DFT results

Compound  Symmetry  Case  Functional  Remark  Result
HT-TiPtGe  Pnma  -  r2SCAN + spin-orbit coupling  The undoped crystal's own electrons and holes change the coefficient by 10 μV/K or more up to 10²⁰ per cm³ at 300 K, up to 10²¹ at 600 K and up to 10²¹ at 900 K, and the second set's often at heavier doping and lower temperature too. Those values hang on the overlap, and on giving electrons and holes the same relaxation time. HSE06 gives these bands no gap  c-axis electrical conductivity per relaxation time σ/τ of the undoped material at 300 K 12 ×10¹⁸ per Ω m s; c-axis electrical conductivity per relaxation time σ/τ of the undoped material at 600 K 20 ×10¹⁸ per Ω m s; c-axis electrical conductivity per relaxation time σ/τ of the undoped material at 900 K 26 ×10¹⁸ per Ω m s
krausite (KFe(SO4)2·H2O)  -  -  r2SCAN+U  -  average K vibrational frequency ω_av 114 cm-1; average Fe vibrational frequency ω_av 246 cm-1; average H vibrational frequency ω_av 1669 cm-1; average S vibrational frequency ω_av 678 cm-1; average O vibrational frequency ω_av 496 cm-1
MgMnSiO4  Pnma, no. 62  -  r2SCAN+U  -  highest phonon frequency ω_max 1047 cm-1; highest longitudinal-optic mode frequency at the Brillouin zone centre 1047 cm-1; average phonon frequency ⟨ω⟩ 436 cm-1; T_D derived from the average phonon frequency 837 K; maximum phonon gap 194 cm-1; zero-point energy (ZPE) 81.1 meV per atom
CaSn2O3  Pnma, no. 62  -  r2SCAN+rVV10 and r2SCAN  -  frequency of the strongest IR mode 421 cm-1; band strength A of the most intense IR absorption 1595 km/mol; ΣI_IR 5333 km/mol; wavenumber of the highest-lying longitudinal polar phonon 712 cm-1
Ti2NiRuSb2  I-42d, no. 122  -  r²SCAN  -  wavenumber of the highest-lying longitudinal polar phonon 294 cm-1
C49 TiSi2  Cmcm, no. 63  at 600 K  r²SCAN  -  median velocity of phonons carrying heat along the worst-conducting direction 3.2 km s⁻¹; median lifetime of heat-carrying phonons along the direction of lowest thermal conductivity 4.2 ps
Ga7AlP8  F-43m, no. 216  hole-type charge carriers  PBEsol on HSE06 bands + spin-orbit coupling  The power factor isn't converged with the carriers' mesh of wavevectors  300 K drift mobility 230 cm² V⁻¹ s⁻¹; weighted mobility μ_w at 300 K 210 cm² V⁻¹ s⁻¹; diffusivity D (T = 300 K) 5.9 cm²/s; momentum relaxation time at 300 K 68 fs; acoustic phonon contribution to resistivity (to the nearest 5%) 25; conductivity effective mass at 300 K 0.52 mₑ
ZnInGaTe2Se2  P1, no. 1  electrons in the conduction band  r2SCAN + spin-orbit coupling  -  (PF/τ)_max (300 K) 4.1 ×10¹⁰ W/(m K² s); (PF/τ)_max (600 K) 16 ×10¹⁰ W/(m K² s); (PF/τ)_max (900 K) 34 ×10¹⁰ W/(m K² s)
TbCuB5O10  Ibam, no. 72  at 300 K  r²SCAN  -  κ_L 5.1 W m⁻¹ K⁻¹; κ_L (isotopically pure) 5.2 W m⁻¹ K⁻¹; lattice thermal conductivity at a crystallite size of 100 nm 4.1 W m⁻¹ K⁻¹; phonon thermal diffusivity 2.2 mm²/s; isochoric volumetric heat capacity 2.38 MJ/(m³ K); heat-capacity-weighted anharmonic phonon linewidth as a percentage of frequency 1.8
Ba2CaCu2ZnO6  P4/mmm, no. 123  -  r²SCAN  -  √⟨u²⟩ per Cartesian component for Ba at 0 K 0.036 Å; √⟨u²⟩ per Cartesian component for Ca at 0 K 0.046 Å; √⟨u²⟩ per Cartesian component for Cu at 0 K 0.038 Å; √⟨u²⟩ per Cartesian component for Zn at 0 K 0.050 Å; √⟨u²⟩ per Cartesian component for O at 0 K 0.063 Å
DySCl  P21/c  at 300 K  r²SCAN  -  lattice thermal conductivity along the a axis within a single 100 nm grain 1.4 W m⁻¹ K⁻¹; grain-interior phonon thermal conductivity parallel to b at 100 nm grain size 2.2 W m⁻¹ K⁻¹; phonon thermal conductivity in the c direction inside one 100 nm grain 2.5 W m⁻¹ K⁻¹
Ca3AlAs3  Pnma, no. 62  -  r²SCAN  -  highest phonon frequency ω_max 352 cm-1; average phonon frequency ⟨ω⟩ 174 cm-1; T_D derived from the average phonon frequency 333 K; maximum phonon gap 33 cm-1; zero-point energy (ZPE) 32.3 meV per atom; specific heat at constant volume at 298 K 0.439 J g⁻¹ K⁻¹
In2AlP3  I-4m2, no. 119  electrons in the conduction band  r2SCAN + spin-orbit coupling  -  highest power factor normalised by the relaxation time at 300 K with a Seebeck coefficient of magnitude no less than 100 microvolts per K 8.8 ×10¹⁰ W/(m K² s); highest power factor normalised by the relaxation time at 600 K with a Seebeck coefficient of magnitude no less than 100 microvolts per K 39 ×10¹⁰ W/(m K² s)
SiTe  Cmc2_1, no. 36  -  r2SCAN and r2SCAN+rVV10  -  n_a 3.458; refractive index for polarisation parallel to the b-axis 2.995; n (E ∥ c) 3.333
Ca2MgAl2Si3O12  P1, no. 1  electrons in the conduction band  r2SCAN + spin-orbit coupling  -  (PF/τ)_max (300 K) 2.8 ×10¹⁰ W/(m K² s); (PF/τ)_max (600 K) 7.7 ×10¹⁰ W/(m K² s); (PF/τ)_max (900 K) 14 ×10¹⁰ W/(m K² s)
SrS2  I4/mcm, no. 140  electrons in the conduction band  HSE06 + spin-orbit coupling  -  (PF/τ)_max (300 K) 22 ×10¹⁰ W/(m K² s); (PF/τ)_max (600 K) 70 ×10¹⁰ W/(m K² s); (PF/τ)_max (900 K) 120 ×10¹⁰ W/(m K² s)
CaAuAl  Pnma  -  PBEsol + spin-orbit coupling  -  relative increase in electrical resistivity with temperature at 300 K 0.36 % per K; ρ(77 K) 4.2 μΩ·cm; 8 nm wire resistivity at 300 K along the best of three axes 33 μΩ·cm; current-weighted average electron MFP ⟨ℓ⟩ at 300 K 8.8 nm; Drude momentum relaxation time at 300 K 15 fs; electronic part of the thermal conductivity at 300 K derived from the electrical resistivity via the W–F law 29 W m⁻¹ K⁻¹
Ba2ZrMoO6  I4/mmm, no. 139  -  r2SCAN+U and HSE06  -  wavenumber of the highest-lying longitudinal polar phonon 714 cm-1
Na3SmBr6  R-3, no. 148  -  r2SCAN and r2SCAN+rVV10  -  high-frequency relative permittivity 2.94; ionic contribution to the dielectric constant 3.48; refractive index n 1.71; n_max − n_min 0.046; electronic zero-frequency reflectivity R(0) 0.069; electronic polarizability volume 29.1 Å³ per formula unit
SrZnO2  Pnma, no. 62  -  r²SCAN  -  average Sr vibrational frequency ω_av 146 cm-1; average Zn vibrational frequency ω_av 192 cm-1; average O vibrational frequency ω_av 369 cm-1
La3CuSnS7  P6_3, no. 173  electrons in the conduction band  r2SCAN + spin-orbit coupling  -  (PF/τ)_max (300 K) 12 ×10¹⁰ W/(m K² s); (PF/τ)_max (600 K) 19 ×10¹⁰ W/(m K² s); (PF/τ)_max (900 K) 22 ×10¹⁰ W/(m K² s)
ScPtBi  F-43m, no. 216  at 600 K  r²SCAN  -  median mean free path of heat-carrying phonons 41 nm; median group velocity of heat-carrying phonons 1.9 km s⁻¹; median phonon lifetime (heat-carrying modes) 24 ps
ZnBe2Te3  Cc, no. 9  at 300 K  r²SCAN  -  cubic anharmonic force as a percentage of the harmonic force at classical thermal displacements 18; four-phonon share of heat-carrying phonon scattering in per cent 7; percent of lattice heat conduction due to interband phonon tunneling 1
ScSe2  C2/m, no. 12  electrons in the conduction band  HSE06 + spin-orbit coupling  -  Seebeck coefficient α for a doping density of 1e+18/cm³ at 300 K -554 μV K⁻¹; Seebeck coefficient α for a doping density of 1e+19/cm³ at 300 K -357 μV K⁻¹; Seebeck coefficient α for a doping density of 1e+20/cm³ at 300 K -172 μV K⁻¹; Seebeck coefficient α for a doping density of 1e+21/cm³ at 300 K -39 μV K⁻¹
ZnMnO2  Pna2_1, no. 33  -  r2SCAN+U and HSE06  -  max. longitudinal piezo coefficient e 1.17 C/m²; maximum longitudinal piezoelectric strain constant 15.2 pC/N; largest shear component of the piezoelectric strain tensor 21.4 pC/N; absolute value of the hydrostatic piezoelectric modulus d_h 0.2 pC/N; highest longitudinal piezoelectric coefficient g 143 mV m/N; maximum thickness-mode electromechanical coupling coefficient k_t² 8.4 %
AgAlGeSe4  I-4, no. 82  at 600 K  r2SCAN+rVV10  -  cubic anharmonic force as a percentage of the harmonic force at classical thermal displacements 27; four-phonon share of heat-carrying phonon scattering in per cent 27; percent of lattice heat conduction due to interband phonon tunneling 15
FeOF  Pmn2_1, no. 31  -  r2SCAN+U  -  mean atomic volume 11 Å^3/atom
Ba4HfRu3O12  R-3m  -  r²SCAN  -  r.m.s. amplitude of thermal vibration of Ba along the c-axis at T = 298 K 0.100 Å; root-mean-square displacement of barium perpendicular to the c axis at 298 K 0.086 Å; r.m.s. amplitude of thermal vibration of Hf along the c-axis at T = 298 K 0.058 Å; root-mean-square displacement of hafnium perpendicular to the c axis at 298 K 0.060 Å; r.m.s. amplitude of thermal vibration of Ru along the c-axis at T = 298 K 0.056 Å; root-mean-square displacement of ruthenium perpendicular to the c axis at 298 K 0.062 Å
Ba3Sc2O5Te  P4/mmm, no. 123  at 600 K  r²SCAN  -  κ-weighted median phonon group velocity for transport along the most conductive direction 2.0 km s⁻¹; median τ of heat-carrying phonons along the κ_max direction 2.9 ps
B1 MgS  -  at 600 K  r²SCAN  -  κ_L 7.1 W m⁻¹ K⁻¹; κ_L (isotopically pure) 7.2 W m⁻¹ K⁻¹; lattice thermal conductivity at a crystallite size of 100 nm 5.4 W m⁻¹ K⁻¹; phonon thermal diffusivity 3.1 mm²/s; isochoric volumetric heat capacity 2.29 MJ/(m³ K); heat-capacity-weighted anharmonic phonon linewidth as a percentage of frequency 3.8
KLi6BiO6  R-3m  at 300 K  r²SCAN  -  lattice contribution to the thermal conductivity parallel to a 7.3 W m⁻¹ K⁻¹; lattice thermal conductivity along [010] 7.3 W m⁻¹ K⁻¹; κ_lat (c axis) 7.5 W m⁻¹ K⁻¹
Heusler ScPd2Al  -  -  r²SCAN  -  relative increase in electrical resistivity with temperature at 300 K 0.35 % per K; ρ(77 K) 4.2 μΩ·cm; 8 nm wire resistivity at 300 K along the best of three axes 26 μΩ·cm; current-weighted average electron MFP ⟨ℓ⟩ at 300 K 5.6 nm; Drude momentum relaxation time at 300 K 7.0 fs; electronic part of the thermal conductivity at 300 K derived from the electrical resistivity via the W–F law 37 W m⁻¹ K⁻¹